amorphous oxide of In and Zn in the atomic ratio 1:3, O atom (bonded to 1 In and 3 Zn; 2.95 Å from the defect) at two interstitial H from a split H2 (charge 0; as one H on metal and a hydroxyl; the metals nearest to either H are Zn at 1.6 Å, Zn at 1.7 Å, Zn at 2.5 Å, Zn at 2.5 Å and In at 2.7 Å) by r2SCAN meta-GGA (remark: not checked against measurements; a learned potential made the glass; includes a lasting rearrangement of the glass; with the core hole its sign may differ) → initial-state chemical shift of the O 1s binding energy from its mean in the defect-free film -0.48 eV, O 1s binding energy shift without final-state effects, relative to the same atom in the absence of the defect -0.14 eV
cubic TaC, Pd_Ta center by RPBE (remark: not checked against measurements) → diagonal component of the isotropic elastic dipole tensor, P11 = P22 = P33 (positive for lattice expansion) 3.2 eV
F-Si(100) surface (2×1, 1 F on each dimer atom), etch step F2(g) → F (on a further Si) + F (on the site's neighbour Si), with the surface's P-Si and Si-Si parted (the first reaction of F2 near the Si-Si back bond of (*Si)2(*SiF)SiF; doped with P; P in place of a subsurface Si, two bonds from the site), 1.18 nm² cell by rev-vdW-DF2//r2SCAN+rVV10 (remark: not checked against measurements; a state is metallic, and so sensitive to the k-mesh; for very heavy doping, and the dopant's effect is uncertain by about 0.1 eV) → reaction energy from separated reactants to product -6.89 eV
isolated slab with 5 metal-atom layers built from bulk P21/c Hf0.5Zr0.5O2 in the (-111) orientation, Hf and Zr in alternate planes, with 4 × (O replaced by NH) on each face per 44 Å² cell by LDA on r2SCAN+rVV10 geometries (remark: not checked against measurements; sensitive to the arrangement of H) → magnitude of the vacuum-level step across the film 0.02 eV
InP, (Si_In–C_P) defect complex, charge 0, C3v symmetry, local vibrational mode: the highest of 6 found about its light atoms, shared by the defect's Si and C by PBEsol at r2SCAN's lattice (remark: further local modes may be missing) → harmonic wavenumber for a supercell of 64 lattice sites with single-k-point sampling 649 cm^-1
clean MgO(100) surface, ordered monolayer of the phosphonic acid C6H7O3P (R-PO(OH)2 → RPO3H* + H*, R = phenyl, H* on a surface anion) by optB88-vdW on rev-vdW-DF2 geometries (remark: not checked against measurements; a small difference, which magnifies errors; at one density or more, protons moved, so the layer isn't quite the equation's product; at one density or more, the molecules pull a cation off the surface, and may etch it) → energy change per molecule added on taking the packing density from 3.25 to 3.79 per nm² (negative if energy is released) -5.2 eV, energy change per molecule added on taking the packing density from 3.79 to 4.55 per nm² (negative if energy is released) -3.6 eV
single silver atom on the (100) face of molybdenum by r2SCAN+rVV10 (remark: this method missed its lab check on metal adatoms; the slab's magnetism may be an artefact) → adatom adsorption energy E_ads (gas-phase atom as zero, negative if bound) -3.299 eV
reaction of the HF2⁻ anion with MoO2(OH)–OMoO2OH (model compound for MoO3) that cleaves the Mo–O linkage in water, 1 further explicit water, etchant at 1 mol/L, a path on which the metal first binds the new group by ωB97M-V/SMD//B3LYP-D4 (remark: this method missed its lab check; includes the metal's uptake of water; the metal may hold too few waters; with so few waters the separated reactants lie too high, so the etchant seems too reactive; forms with a further bridge, which can be much lower, were left out) → relative Gibbs energy of the pre-reactive complex (25 °C, separated reactants as zero) -8.9 kJ/mol, Gibbs energy of activation for TS1 measured from the separated reactants (Mo-F formation and H transfer, 25 °C) 4.2 kJ/mol, free energy of intermediate 1 (bond not yet cleaved, new ligand other than water bound to the metal) at 25 °C with respect to the separated reactants -35.6 kJ/mol, ΔG_TS2 (Mo-F bond forming + H transfer, T = 25 °C, relative to the free reactants) -23.7 kJ/mol, relative free energy of the bond-intact second intermediate bearing a new non-aqua ligand on the metal (25 °C, sum of isolated reactants set to zero) -46.9 kJ/mol, free energy of the third transition state (Mo-O bond breaking with hydrogen transfer) with respect to the isolated reactants at 25 °C -14.4 kJ/mol
Al2SbAs [P-4m2], Re_Al center, an ordered alloy, with the pure elements as reservoirs by HSE06 hybrid DFT (remark: a hybrid suits this metal reservoir poorly; not checked against measurements) → ΔHf (EF = E_VBM + Eg/2) 3.81 eV, most stable charge state with the Fermi level at midgap 0.00 e, formation energy E_f of the defect with charge +1 for a Fermi level at the top of the valence band 3.38 eV, formation energy E_f of the defect with charge 0 for a Fermi level at the top of the valence band 3.81 eV
hydroxylated monoclinic HfO2(-111), with 2.3 terminal OH and 2.3 bridging OH per nm², band of the Hf-O stretch of OH bonded to two Hf (mixed with the bend of OH bonded to two Hf; 2 modes per cell) at the reacting site after the step O-H* + TaCl5 → O-TaCl4* + HCl, 1.3 nm² cell by DFT (PBEsol) (remark: not checked against measurements; the product may have lower forms; less sure, as it couples to atoms that were held; rough, from few k-points) → per-cell infrared absorption intensity summed over x and y in the surface plane 87 km/mol
x = 1.75 composition of a-SiOₓ modeled by Si40O70, reaction Si-O + HCl → Si-Cl + H-O of one molecule with one Si-O bond, at one 1.65 Å bond picked for a low transition state, with the attacked Si bonded to 3 O and 1 Si, and the leaving O to 2 Si at an angle of 146° to the bond, with the molecule beside it, before it reacts by r2SCAN+rVV10 (remark: the glass is a bond-switching model) → Si···O separation of the attacked centre and the leaving atom 1.65 Å, Si–Cl distance (attacked atom to the molecule's Cl) 6.40 Å, separation between the incoming molecule's Cl and the transferred H 1.29 Å, O(leaving)–H(transferred) distance 4.87 Å
the reaction Si2H6* → SiH3SiH2* + H* on Si-terminated NbSi2(10-12) precovered with 7.8 CH3 per nm², 1.53 nm² cell by harmonic transition-state theory on rev-vdW-DF2 (remark: this method missed its lab check on clean surfaces' barriers; the surface itself rearranges; the layer rearranges into a higher form than its reference, and a lower one may exist; may include a further rebuilding of the surface; only an estimate, as no saddle converged) → log10 of the reverse rate coefficient in s⁻¹ per surface site at 300 °C, for unit coverages of the reacting species 5.1
Co(CO)3* → Co(CO)2* + CO* on Co-precovered, Si-terminated CoSi2(111) (2.7 Co/nm²), 1.12 nm² cell by optB88-vdW//rev-vdW-DF2 (remark: this method puts whole depositions too far uphill; the program warned about an electronic state) → reaction energy relative to isolated adsorbed species, without coadsorbate interactions -0.21 eV
adsorbate-free Ge(100) with buckled Ge-Ge dimers in a p(2×2) arrangement, surface Ge atom (bonded to 3 Ge, and to Ta of the adsorbate; 0.4 Å below the adsorbate-free surface's top heavy atom) beside intact adsorbed TaCl5, coverage 0.78 per nm² by r2SCAN ΔSCF on r2SCAN+rVV10 geometries (remark: its lab check passed, but had no case like this; a 3p hole stands in for the 3d one) → Ge 3d5/2 binding energy (referenced to the vacuum level of the adsorbate-free surface, calibrated to one measured line) 33.53 eV, Ge 3d5/2 core-level shift with respect to the substrate line -0.27 eV, Ge 3d5/2 BE shift from the substrate line (initial-state part only) -0.30 eV, ΔBE_final(Ge 3d5/2) vs. substrate peak 0.03 eV
gas-phase protolysis Ti(NH2)CpCl2 + NH3 → Ti(NH2)2CpCl + HCl by ωB97X-D3(BJ) → relative entropy ΔS of the singlet TS in step 2 of 2 at 298 K and 1 bar (separated reactants as zero) -136.3 J/(mol K), zero-point correction to the barrier measured from the separated reactants for step 2 of 2 on the singlet pathway -6.5 kJ/mol
F/AlN(0001) at θ = 0.75 F per surface Al, Cl atom (bonded to Zr; one of 2 alike) of intact adsorbed ZrCl4, coverage 1.00 per nm² by PBEsol ΔSCF on r2SCAN+rVV10 geometries (remark: its lab check passed, but had no case like this; the slab has an unscreened polarization field; the slab's own field lowers the top's lines by roughly 0.55 eV against the substrate's; a bond of the surface opens) → Cl 2p3/2 binding energy (referenced to the vacuum level of the adsorbate-free surface, calibrated to one measured line) 204.92 eV
Ge4SeS3 [P-1], Cr_i center, an ordered alloy by r2SCAN+rVV10 with HSE06 band edges (remark: a lower state may be missing) → ZPL (h⁺ capture at q = 0) 0.99 eV
beryllium-doped BP (F-43m) with a dopant concentration of 6.7×10²⁰ atoms/cm³ (1.56% of the boron replaced), periodic array of neutral dopants, at the undoped r2SCAN lattice, no spin-orbit coupling by TASK on r2SCAN geometries (remark: not checked against measurements) → host-core-aligned shift of the valence band maximum (VBM) with doping 0.107 eV, valence-band-edge spectral weight after doping 94 %, Be character of the VBM 1.9 %, ΔEC on doping (host-core aligned) 0.047 eV, CBM spectral weight 99 %, Be share of the CB edge 0.3 %
Cl on O's site in amorphous In-Ga-Zn oxide (In:Ga:Zn = 1:1:2), mean over sites by HSE06 (relaxed in HSE06) (remark: a learned potential made the glass; not checked against measurements; the sites that gave a value needn't be typical) → V_O filling energy per ½Cl2 (charge 0 vacant, +1 occupied, εF at the CBM, negative if energy is released) -1.66 eV
layer of SiO2 on top of Si3N4, Si atom (bonded to 2 O at 1.64 to 1.65 Å, 1 N at 1.70 Å and 1 Si at 2.38 Å; 1.5 Å from the defect's centre; 0.4 Å into the amorphous SiO2 from the interface) at an O vacancy (charge -1; spin moment 1 μB; 0.4 Å into the amorphous SiO2 from the interface) in a stack by PBEsol ΔSCF on HSE06 geometries (remark: atoms' shifts narrowly missed their lab check; one small model of the interface; the mean of any spin-split line; the carrier is trapped on other atoms nearby; the frozen core made Si's shifts 12% too large in test molecules) → Si 2p core-level shift relative to the same atom in the defect-free structure -1.39 eV
Hf-O bond breaking in the cluster Hf(OH)3-OAl(OH)2(H2O), modelling doped or mixed HfO2, by HF together with H3O⁺ in aqueous solution, 3 further explicit waters, etchant at 1 mol/L, its parts already together, a path on which the metal first binds the new group by ωB97M-V/C-PCM//B3LYP-D4 (remark: this method missed its lab check; the metal has fewer neighbors than in many solids, so may react far more easily than its film; the metal may hold too few waters; ωB97M-V's barriers on metals are below measured ones; forms with a further bridge, which can be much lower, were left out) → free energy of activation ΔG_act (25 °C, max. rise from reactants or any prior minimum) 54.4 kJ/mol, log10 of the Eyring rate constant per bond (s⁻¹) at 25 °C and 1 M preassociated etchant 3.3
amorphous indium gallium zinc oxide with an atomic ratio of In:Ga:Zn = 1:3:6, Ga atom (bonded to 4 O at 1.83 to 1.89 Å) (the highest in coupling of 3 such), defect-free, quenched sample 5 by LAK on r2SCAN geometries (remark: such values missed their lab check; a learned potential made the glass) → ⁷¹Ga quadrupole coupling C_Q (eQV_zz/h) 14.1 MHz
a shorted capacitor of polar (Pca21) Hf0.5Zr0.5O2 (001) between RuAl(110) electrodes, 8 cation planes thick, ordered alloy, CsCl-type RuAl strained to fit the film, abrupt single-domain model, polarization counted from cubic fluorite, with 1/2 F added for each outermost cation at its top interface, polarized away from the top interface by TASK on r2SCAN+rVV10 geometries (remark: the same calculation in HSE06 missed its lab check) → conduction-band offset from the electrode Fermi level (P away from the interface) 1.80 eV, electron injection barrier at the electrode to which the polarization points 2.07 eV, hole Schottky barrier height with polarization pointing away from the interface 3.55 eV, hole barrier height for polarization directed toward the interface 3.28 eV
single Zn adatom at an A step (with a square microfacet) of Hf(0001) by transition-state theory on PBEsol (remark: the same calculation in r2SCAN+rVV10 missed its lab check on barriers) → terrace hopping rate per path at 25 °C 7.3e+09 s⁻¹, terrace hopping rate per path at 100 °C 2.3e+10 s⁻¹, terrace hopping rate per path at 250 °C 8.4e+10 s⁻¹